monoclinic HfO₂(-111) fluorinated to 18.3 F atoms/nm², surface Hf atom (bonded to 3 O, 4 F and H; 2.1 Å below the adsorbate-free surface's top heavy atom) beside intact adsorbed SiH2(NHtBu)2, coverage 0.76 per nm² by r2SCAN on r2SCAN+rVV10 geometries (remark: the surface is metastable, as it has a lower form; a bond of the surface opens; less sure, as electrons probably drifted into a level that the hole pulls down) => Hf Bader charge (core-hole state, incl. hole charge) 2.73 e